{"compound": "Sr2Ag3In4Sn", "space_group": "P-4m2", "system": "neutral antisite tin on the indium sublattice (Sn_In) (site 1 of 3), 30-atom simulation cell, with respect to the elemental phases", "method": "DFT (r2SCAN)", "formation energy [eV]": -0.05}
{"compound": "LaSc3Al8", "space_group": "P3m1", "system": "neutral missing aluminum atom (v_Al) (next to 6 Al, 2 La and 4 Sc), 36-atom simulation cell, with respect to the elemental phases", "method": "PET-OMAD-S (machine-learned potential)", "formation energy [eV]": 1.51}